First-principles data

Calculations on a (101) slab of cadmium iodide (CdI2) (I-42d) with r²SCAN+rVV10 yield a surface energy σ of 0.26 J/m^2.